As1 Na3 (#221) | r²SCAN | hole mass (harmonic mean over directions): 1.343 m_e
Mg1 P1 Zr3 (#221) | HSE | lowest optical phonon at the zone centre (negative if imaginary): 64.97 cm⁻¹
Al2 Ga2 P1 Sb3 (#42) | MS2 | formation energy: -0.26 eV per atom
Ba1 Pt1 S6 (#2) | MS0 (remark: doubtful) | hole mass (harmonic mean over directions): 1.284 m_e